Formula	System	Method	Remark	Result
Si(100)-(2×1), with one H on each dimer atom	etch step (*Si)2(*SiH)SiF + HF(g) → (*Si)(*SiH)SiF2 + *SiH (HF breaking the Si-Si back bond), 1.18 nm² cell	RPBE//r²SCAN+rVV10	not checked against measurements	adsorption energy before reaction (negative if bound) -0.07 eV; reaction energy (from the separated reactants to the product) -0.33 eV
2×1-reconstructed Ge(100) with each dimer atom terminated by one H	reaction Ge-H* + WF6 → Ge-WF5* + HF (ligand exchange on a hydrogen-ended surface), 1.28 nm² supercell	RPBE//r²SCAN+rVV10	not checked against measurements	adsorption energy before reaction (negative if bound) 0.20 eV; reaction energy (from the separated reactants to the separated products) 1.29 eV; reaction energy (from the separated reactants to the adsorbed products, before desorption) 1.43 eV; desorption energy of the gaseous product -0.14 eV
SiO₂ (amorphous, F coverage 4.1 nm⁻²)	etch step (*O)2SiF2 + H2O(g) → (*O)SiF2(OH) + *OH (H2O breaking the Si-O back bond), at the Si atom initially bonded to two F (1.56, 1.58 Å) and two O (1.60, 1.61 Å), 1.61 Å bond cleaved, 1.45 nm² surface cell	HSE06-D3(BJ)//r²SCAN+rVV10 with a ωB97M-V cluster correction	not checked against measurements; one patch of a glass that a learned potential made; one site of one small amorphous model; the surface is metastable, as it has a lower form	adsorption energy before reaction (negative if bound) -0.30 eV; reaction energy (from the separated reactants to the product) -0.05 eV
fluorinated (1̄11) facet of m-HfO₂ carrying 18.3 F per square nanometre	ligand transfer F* + AlCl(CH3)2 → CH3* + AlFCl(CH3), which hands CH3 to a top Hf atom (originally bonded to 5 F and 3 O), 1.31 nm² supercell	r²SCAN+rVV10	not checked against measurements; the starting site has a lower form; the surface is metastable, as it has a lower form	adsorption energy before reaction (negative if bound) -1.47 eV
Cl-covered Si(001)-2×1	reaction GeH2(g) + Cl* → GeH2Cl* (insertion in a surface bond) at a surface Ge atom next to Si, 2.36 nm² cell	ωB97M-V//r²SCAN+rVV10 with a CCSD(T) cluster correction	not checked against measurements	adsorption energy before reaction (negative if bound) -0.45 eV; reaction energy (from the separated reactants to the product) -2.17 eV
(0001) surface of fluorinated α-Al₂O₃, 10.2 F atoms/nm²	ligand transfer F* + HCl → Cl* + HF, which hands Cl to a top Al atom (originally bonded to 2 O and 2 F), 1.37 nm² supercell	HSE06-D3(BJ)//r²SCAN+rVV10	not checked against measurements; the starting site has a lower form	adsorption energy before reaction (negative if bound) -0.39 eV; reaction energy (from the separated reactants to the separated products) 0.08 eV; reaction energy (from the separated reactants to the adsorbed products, before desorption) -0.05 eV; desorption energy of the gaseous product 0.14 eV
clean (112̄0) face of AlN	reaction In(CH3)3(g) → In(CH3)2* + CH3* (dissociative adsorption; In(CH3)2 goes to the N atom and CH3 to the Al atom) at two bonded surface atoms (bare Al and bare N), 1.07 nm² supercell	ωB97M-V//r²SCAN+rVV10	not checked against measurements	adsorption energy before reaction (negative if bound) -2.28 eV
clean GaN(11-20)	reaction Mg(C5H5)2(g) → MgC5H5* + C5H5* (dissociative adsorption; MgC5H5 goes to the Ga atom and C5H5 to the N atom) at two top atoms that surface each other across a trough (bare Ga and bare N), 1.14 nm² cell	r²SCAN+rVV10	not checked against measurements	adsorption energy before reaction (negative if bound) -1.88 eV